DFT results

When V_O with 2 added F near the a-HfO₂/a-SiO₂ interface (5.5 Å into the amorphous HfO2 from interface 1) is calculated with HISS (remark: one site in one model; a lower structure may be missing; not checked against measurements), the binding energy of 2 F relative to free atoms (positive = bound), with the Fermi level at the valence band maximum of amorphous HfO₂ is 3.28 eV and the binding energy of 2 F relative to free atoms (positive = bound), with the Fermi level at midgap of amorphous HfO₂ is 9.64 eV. We ran HSE06 on a normal Si-Si bond with 2 extra F atoms near the interface of SiO₂ on the (001) face of Si₀.₇₅Ge₀.₂₅ strained to Si (1.5 Å into the Si0.75Ge0.25 from interface 1) (remark: one site in one model; includes a wider rearrangement of the stack; its depth differs with its charge; not checked against measurements) and found that its Eb relative to 2 free F atoms (positive if bound), at fixed charge q = 0 is 8.91 eV, its binding energy w.r.t. 2 gas-phase F atoms (positive when bound), Fermi level at the valence band edge of Si₀.₇₅Ge₀.₂₅ is 8.91 eV, its Eb(2 F), free-atom reference, positive if bound, EF = E_VBM + Eg/2 of Si₀.₇₅Ge₀.₂₅ is 8.91 eV and its binding energy of 2 F atoms with respect to free atoms, positive for bound, Fermi level at the Si₀.₇₅Ge₀.₂₅ conduction-band edge is 8.91 eV.